Simulation summary

With PET-MAD-S 1.6 (machine-learned potential), we obtain for cubic WRu₂Zn (Fm3̄m) (P = 10 GPa) a volume of 13.5 Å3/atom. With MACE-MPA-0 (machine-learned potential), we obtain for tetragonal InSn (P4/mmm) (P = 1 GPa) (remark: doubtful: it relaxed to a cell whose proportions differ from the given one's by over 8%) a volume of 26.7 Å3/atom.